DFT results

With r2SCAN+D3(BJ), we obtain for a sheet of InS an ionization energy of 6.62 eV. Calculations on a freestanding sheet of HfZrTi₂Se₈ (-0.5% in-plane uniaxial strain perpendicular to the shortest lattice vector) with MS2 yield an ionization energy of 5.48 eV. Calculations on a freestanding sheet of SnMgSSe (+2.25% equibiaxial in-plane strain) with WC (remark: doubtful) yield an ionization energy of 5.78 eV. Calculations on a freestanding sheet of PbI₂ with r²SCAN yield an ionization energy of 6.70 eV.